Substitutional Hf on the Zr site in ZrTi$_{2}$InB in P2/m, #10 (1 in 6) was studied in PBEsol, where its substitution energy equals 0.04 eV.
Substitutional Fe on the Ru site (next to 4 Mo, 4 Ni and 4 Ru) in MoRu$_{4}$Ni$_{3}$ in Pmm2, #25 (1 in 16) was studied in PBEsol, where its substitution energy equals 0.03 eV.
Substitutional Ca on the Sr site (8-fold site) in Sr$_{3}$PdP$_{4}$ in Immm, #71 (1 in 12) was studied in optB88-vdW (remark: doubtful: it includes the strain energy of another functional's geometry), where its substitution energy equals 0.26 eV.
Within PBEsol, Pb substituting for V in ZrTi3V2C6 in C2/m (1 in 6) (remark: doubtful: two programs disagree under PBEsol) is found to have a substitution energy of 8.15 eV.
Within TM, substitutional S on the Bi site in InBi in P4/nmm, #129 (1 in 16) (remark: doubtful: it includes the strain energy of another functional's geometry) is found to have a substitution energy of -0.50 eV.
Substitutional Ba on the Sr site in Sr$_{2}$MgGa$_{3}$Al$_{4}$ in C222, #21 (1 in 6) was studied in r²SCAN, where its substitution energy equals 0.04 eV.
Within r2SCAN+rVV10, Hg substituting for Ga (site 2 of 4) in Ga4Al4TeSe7 in P3m1 (1 in 16) (remark: doubtful: it includes the strain energy of another functional's geometry) is found to have a substitution energy of 1.53 eV.
Substitutional P on the N site (site 1 of 3) in Mg$_{2}$LaTaN$_{4}$ in Pmn2$_{1}$, #31 (1 in 16) was studied in r²SCAN, where its substitution energy equals 1.26 eV.